Zr2Rh2Sn (P4/mbm)
functional: r2SCAN
mean Bader basin volume (Zr): 13.6 Å³
mean Bader basin volume (Rh): 21.1 Å³
mean Bader basin volume (Sn): 23.8 Å³

Hf2Ni6Ga (P-3m1)
functional: r2SCAN
mean Bader basin volume (Hf): 13.3 Å³
mean Bader basin volume (Ni): 13.1 Å³
mean Bader basin volume (Ga): 12.7 Å³